Computed values

compound, space group, system, method, remark, energy of formation [eV]
LaIr2Ge2, P4/nmm, "neutral vacancy on the Ge sublattice (V(Ge)) (5-fold site), 30-site supercell, all Δμ = 0 relative to the elemental phases", r2SCAN+SOC, -, 3.56
Sr2TiTaO6, Fm-3m, "neutral Sr on the Ti site (Sr(Ti)), 40-site supercell, all Δμ = 0 relative to the elemental phases", DFT-HSE06, doubtful: it includes the strain energy of another functional's geometry, 4.40
InGa2Al5N8, Pmm2, "neutral vacancy on the Al sublattice (V(Al)) (site 3 of 4), 32-site supercell, all Δμ = 0 relative to the elemental phases", DFT (LDA), doubtful: it includes the strain energy of another functional's geometry, 6.99
NbCo5, F-43m, "neutral B interstitial, 24-atom cell, Nb-rich", DFT-PBEsol, -, 0.16
Au5InGe, P4/mmm, "neutral B interstitial (B(i)), 28-site supercell, all Δμ = 0 relative to the elemental phases", r2SCAN+SOC, doubtful: it includes the strain energy of another functional's geometry, 1.35
Ti6TaSiC4, P-6m2, "neutral Ta vacancy, 48-atom cell, from the pure elements", DFT-HSE06, doubtful: it includes the strain energy of another functional's geometry, 2.56
CaIn2SnTe4, P2/m, "neutral Te self-interstitial (Te(i)), 32-site supercell, all Δμ = 0 relative to the elemental phases", r2SCAN+SOC, doubtful: it includes the strain energy of another functional's geometry, 1.55
LaPdAgSn2, P4/nmm, "neutral H interstitial (H(i)), 30-site supercell, all Δμ = 0 relative to the elemental phases", DFT-PBEsol, -, 0.17
Hf3Rh2NiInAl2, Cm, "neutral vacancy on the Rh sublattice (V(Rh)), 27-site supercell, all Δμ = 0 relative to the elemental phases", OFR2, doubtful: it includes the strain energy of another functional's geometry, 3.14
Ge4S2SeTe, R3m, "neutral Se-on-Te antisite, 32-atom cell, from the pure elements", PET-MAD-S 1.6 (machine-learned potential), -, -0.41
LaYTiO5, P1, "neutral Ti on the La site (Ti(La)), 32-site supercell, all Δμ = 0 relative to the elemental phases", GAM, doubtful: it includes the strain energy of another functional's geometry, 1.04
CaLaFe2O6, R32, "neutral Fe vacancy, 40-atom cell, from the pure elements", DFT-HSE06, doubtful: it includes the strain energy of another functional's geometry, 5.97
La5Ge2Te, Fmmm, "neutral Te self-interstitial (Te(i)), 32-site supercell, all Δμ = 0 relative to the elemental phases", DFT-HSE06, doubtful: it includes the strain energy of another functional's geometry, -0.45
Pt3S2Se2Te2, P3m1, "neutral Te on the Pt site (Te(Pt)) (next to 3 S and 3 Se), 36-site supercell, all Δμ = 0 relative to the elemental phases", HSE06+D3(BJ), doubtful: it includes the strain energy of another functional's geometry, 1.50
Ti3Pd4, R-3, "neutral Ti vacancy, 28-atom cell, Pd-rich", r2SCAN+SOC, -, 0.24
Ba4Mg2RhCu, P-6m2, "neutral vacancy on the Cu sublattice (V(Cu)), 32-site supercell, all Δμ = 0 relative to the elemental phases", DFT-r2SCAN, doubtful, 0.43
Ca4Cu, P-1, "neutral Ca vacancy (7-fold site), 30-atom cell, Cu-rich", vdW-DF3-opt2, doubtful: it includes the strain energy of another functional's geometry, 1.19
Hf4ZnInC2, P-6m2, "neutral vacancy on the Hf sublattice (V(Hf)) (site 2 of 2), 32-site supercell, all Δμ = 0 relative to the elemental phases", DFT-r2SCAN, -, 4.81
Hf3Nb4C2N5, Cm, "neutral vacancy on the N sublattice (V(N)) (site 3 of 5), 42-site supercell, all Δμ = 0 relative to the elemental phases", DFT-HSE06, doubtful: it includes the strain energy of another functional's geometry, 2.88
Y5SnTe4, I4/m, "neutral H interstitial (H(i)), 30-site supercell, all Δμ = 0 relative to the elemental phases", MS-B86bl, doubtful: it includes the strain energy of another functional's geometry, 0.32
RuAgO3, Pmmm, "neutral O interstitial, 30-atom cell, from the pure elements", MACE-MPA-0 (machine-learned potential), -, 0.86
PdZn7, Fm-3m, "neutral vacancy on the Zn sublattice (V(Zn)) (next to 2 Pd and 10 Zn), supercell size: 32 atoms, chemical potential limit: Pd-rich", DFT-PBEsol, doubtful, 0.21
Zr6NO2, Pnnm, "neutral N self-interstitial (N(i)), 36-site supercell, all Δμ = 0 relative to the elemental phases", DFT-r2SCAN, -, -3.21
Mg2Zn2S3Se, Pm, "neutral Mg vacancy (next to 4 S), 32-atom cell, from the pure elements", PET-OMat-S+D3(BJ) (machine-learned potential), -, 5.86